Calculated properties

Calculations on ordered Ge0.5Si0.5O2 [P21/c] with vdW-DF-cx yield a volume of 8.8 Å³ per atom. Calculations on lead titanium oxide (PbTiO3) [Amm2] (-3% equibiaxial strain in (100), other strain components zero) with MACE-MPA-0 (machine-learned potential) yield an energy relative to the unstrained cell of 15.54 meV/atom and a mean in-plane stress, positive in tension of -7.213 GPa. With DFT-LDA, we obtain for Mo4Se3Te5 [Pm] (-3% biaxial strain in the (001) plane, other dimensions held) (remark: doubtful) a hole mass (harmonic mean over directions) of 0.747 m_e. With DFT (PBEsol), we obtain for ordered Hg0.25Mg0.75S0.5Se0.5 [P3m1] (remark: doubtful) a mean electronic relative permittivity of 5.683 and a long-wavelength refractive index (mean over directions) of 2.384.